Computed values

DFT-PBEsol gives a (110) slab of MgO3V (Cmcm) (4.7 Å film) a surface energy of 1.2 J/m².
PET-OMAD-S+D3(BJ) (machine-learned potential) gives the (010) surface of Rb2ZnGe (Cmcm) (15.7 Å film) a surface energy of 0.6 J/m².
hybrid DFT (HSE06) predicts that a (010) slab of BiInSe3 (Pnma) (6.1 Å film) has a surface energy of 0.3 J/m².
DFT-PBEsol predicts that a (100) slab of BiCaClS2 (C2/m) (13.2 Å film) has a surface energy of 0.4 J/m².
r2SCAN+SOC gives a (11-20) slab of KSbZn (P-6m2) (11.2 Å film) a surface energy of 0.5 J/m².
DFT (LDA) predicts that a (11-20) slab of Co2FeNi2 (R3m) (7.4 Å film) (remark: doubtful: it includes the strain energy of another functional's geometry) has a surface energy of 3.3 J/m².
DFT-PBEsol predicts that a (110) slab of CGeTi3 (Cmcm) (9.1 Å film) has a surface energy of 2.7 J/m².
r2SCAN+SOC predicts that a (111) slab of platinum digermanide (Fm-3m) (10.4 Å film) has a surface energy of 0.6 J/m².